Task: estimate the RPBE//rev-vdW-DF2 result for breakdown of CF2C(O)O already adsorbed on rhodium (100) into CF2* and CO2*.
Answer: forward activation barrier from the adsorbed reactant 0.84 eV

Task: estimate the HSE06-D3(BJ) on r2SCAN+rVV10 geometries result for one CH4 molecule on free-standing monolayer h-BN with a 16-atom hole (four rings, fused as in pyrene) whose 10 rim atoms each carry one H (the relaxed defect's two sides differ, and one is called the upper) (remark: r2SCAN+rVV10 missed its lab check on the few such cases measured; the top lies outside the opening, and another way may avoid it; partly strain, at r2SCAN+rVV10's lattice constant).
Answer: barrier to pass through the sheet from its physisorption well on the way in from above 0.077 eV

Task: estimate the LC-ωPBE-D3(BJ)/SMD//B3LYP-D4 result for the HF2⁻-induced splitting of the Zr–O bond in a water-solvated zirconium silicate cluster (ZrF3-OSi(OH)3) (explicit solvation by 3 further H2O, 1 mol dm⁻³ etchant, mechanism in which the metal first coordinates the new ligand) (remark: this method missed its lab check; includes the metal's uptake of water; the metal may hold too few waters; forms with a further bridge, which can be much lower, were left out).
Answer: ΔG(separated reactants → reactant complex) at 25 °C -79.6 kJ mol⁻¹, G_rel of the Zr–F bond-forming, H-transfer transition state TS1 (25 °C, zero at separated reactants) -43.4 kJ mol⁻¹, ΔG(INT1) at 25 °C relative to separated reactants (scissile bond intact, incoming non-water ligand coordinated to the metal) -94.8 kJ mol⁻¹, G_rel of the second TS (H transfer and Zr–F bond formation, 25 °C, zero at the isolated reactants) -52.0 kJ mol⁻¹, ΔG(IM2) relative to isolated reactants (bond unbroken, new metal-bound group other than H₂O, T = 25 °C) -102.2 kJ mol⁻¹ and free energy of intermediate 3 with respect to the isolated reactants at 25 °C (bond not yet cleaved, metal bearing a new group other than water) -110.1 kJ mol⁻¹

Task: estimate the r²SCAN result for F on O's site in cubic Sc2O3 (Ia-3) (net spin 0 μB at charge +1 and 1 μB at charge 0) (remark: this method missed its lab check).
Answer: ε(+/0) − E_v 4.42 eV and E_c − ε(+/0) 0.02 eV

Task: estimate the RPBE//r2SCAN+rVV10 result for the reaction N(surface) + 3 HBr(g) → 3 Br(surface) + NH3(g) on initially bare β-Si3N4(10-10) surface after substitution of 3 Br for each of 0.8 N atoms per nm² (lateral cell area of 1.32 nm²) (remark: not checked against measurements; a rebuilt layer, which a real surface needn't reach).
Answer: mean ΔE_rxn from zero up to this coverage -6.90 eV

Task: estimate the harmonic transition-state theory on r2SCAN+rVV10//rev-vdW-DF2 result for adsorbed HCl splitting into Cl* and H* on the Al/Ir-terminated IrAl (110) facet precovered with 7.8 Cl per nm² (simulation cell of 1.02 nm² in the surface plane) (remark: the same calculation in rev-vdW-DF2 missed its lab check on clean surfaces' barriers; the barrier may be too high, as the path starts above the reactants' lowest state; the layer rearranges into a higher form than its reference, and a lower one may exist).
Answer: log10 k_f(200 °C) in s⁻¹ 4.4, log10 k_f(300 °C) in s⁻¹ 5.6, log10 k_f(400 °C) in s⁻¹ 6.4 and log10 of the probability of reaction per impinging gas molecule at 300 °C, provided the layer does not block it -7.1

Task: estimate the DD-RSH-CAM result for La on Hf's site in HfZrO4 (Cmmm) (remark: less sure for a partly filled d or f shell; a charge may not be stable; the carriers may be the host's own; this method missed its lab check).
Answer: ε(+/0) − E_v 1.34 eV

Q: What does TASK give for C_Hf near the a-HfO2/a-SiO2 interface (interface 2, depth 0.1 Å into a-SiO2, 7 oxygen neighbors) (remark: one site in one model; includes a wider rearrangement of the stack; involves a charge at which the stack's own anions bond to each other; not converged with the cell's size; its depth differs with its charge; the same calculation in HSE06 missed its lab check)?
A: The U_eff (q = +1) is 0.42 eV.

Q: What does harmonic transition-state theory on r2SCAN+rVV10//rev-vdW-DF2 give for the elementary step *CH3CHCH → *CH3CCH + *H on the Ni/Si-terminated (010) facet of NiSi in the cell setting with b < a < c (remark: the same calculation in rev-vdW-DF2 missed its lab check on barriers)?
A: The log10 k_f(200 °C) in s⁻¹ is 6.6, the log10 k_f(300 °C) in s⁻¹ is 7.7, the log10 k_f(400 °C) in s⁻¹ is 8.5 and the log10 of the reverse rate constant in s⁻¹ at 300 °C, per site at unit coverages is 4.9.

Q: What does RPBE give for Cl hopping along the coincidence-site interface of Cu(111) with Si-terminated cubic 3C-SiC(111) (13:9 supercell match, relative rotation 13.9°, with the strain (-1.4% and -1.4%) applied to SiC) (remark: the same calculation in r2SCAN missed its lab check; an idealized interface)?
A: The energy of substitutional Cl relative to the lowest-energy Cl configuration there is 0.00 eV, the ΔE(Cl_Cu–V_Cu) vs. the lowest-energy Cl configuration there is 0.11 eV and the ΔE of the Cl interstitial or interstitialcy vs. the most stable Cl configuration there is 1.85 eV.

Task: estimate the transition-state theory on PBEsol result for a single adsorbed W atom on W(110) surface-alloyed with Cr to 25% of the top layer (remark: not checked against measurements; the added element's arrangement is assumed).
Answer: hop frequency per pathway in the easiest direction at 25 °C 8e-15 s⁻¹, hop frequency per pathway in the easiest direction at 100 °C 1.6e-09 s⁻¹, hop frequency per pathway in the easiest direction at 250 °C 0.0017 s⁻¹ and hop frequency per pathway in the easiest direction at 400 °C 3.8 s⁻¹

Task: estimate the LAK on r2SCAN geometries result for a Ga atom (bonded to 4 O at 1.79 to 1.89 Å) in amorphous In-Ga-Zn oxide (In:Ga:Zn = 4:1:1) (defect-free, quenched sample 6) (remark: such values missed their lab check; a learned potential made the glass).
Answer: ⁷¹Ga NMR quadrupolar coupling parameter C_Q 21.4 MHz

Q: What does r²SCAN give for a Zn atom (bonded to 4 O; 2.13 Å from the defect) at an O vacancy (charge +2; the missing O was bonded to 1 In and 3 Zn; nearest metals Zn at 2.1 Å, Zn at 2.1 Å, In at 2.5 Å, Zn at 2.8 Å and In at 3.3 Å) in amorphous ternary oxide containing indium and zinc in a mole ratio of 1 to 3 (remark: not checked against measurements; a learned potential made the glass; without the cell's charged background, about 0.2 eV higher per unit of positive charge; with the core hole its sign may differ)?
A: The initial-state Zn 1s core-level shift (CLS) from the mean Zn binding energy in the defect-free film is 0.66 eV and the initial-state Zn 1s core-level binding energy shift relative to the same atom in the defect-free structure is 0.31 eV.

Q: What does ωB97M-V/C-PCM//B3LYP-D4 give for the reaction in which H2O2 in water oxidizes the indium–arsenic bond of the InAs model cluster In(OH)2(H2O)-AsH2 (multistep oxidation pathway, [etchant] = 1 M, without additional explicit water) (remark: this method missed its lab check; probably too high, as this functional overestimates saddles with a long O-O bond; includes the metal's uptake of water; the metal may hold too few waters)?
A: The Gibbs energy of the first transition state relative to the separated reactants (As-O forms, O-O breaks and H transfer, 25 °C) is 134.2 kJ/mol.

Task: estimate the HSE06 ΔSCF on r2SCAN geometries result for an O atom (of a hydroxyl; neighbours Ga at 1.93 Å (which has 5 O), Ga at 2.11 Å (6 O), In at 2.62 Å (6 O); H at 0.982 Å; 0.98 Å from the defect) at interstitial H (charge +1; as a hydroxyl; nearest metals Ga at 2.4 Å, In at 2.6 Å, Ga at 2.6 Å, In at 2.9 Å and In at 2.9 Å) in amorphous In-Ga-Zn oxide (In:Ga:Zn = 3:1:1) (remark: a learned potential made the glass; without the cell's charged background, about 0.2 eV higher per unit of positive charge).
Answer: O 1s BE shift vs. mean O BE of the defect-free film 1.11 eV

Q: What does RPBE on rescaled r2SCAN geometries give for a free-standing 4.09 nm thick (110) film of WSi2 (I4/mmm) (18 atomic layers, 300 K, current along [1-10]) (remark: not checked against measurements)?
A: The conductance per unit width in the ballistic limit (Fermi energy shifted by -0.2 eV) is 12.4 G₀/nm, the conductance per unit width in the ballistic limit (Fermi energy shifted by -0.1 eV) is 10.7 G₀/nm, the conductance per unit width in the ballistic limit (Fermi energy shifted by +0.1 eV) is 12.9 G₀/nm and the conductance per unit width in the ballistic limit (Fermi energy shifted by +0.2 eV) is 12.2 G₀/nm.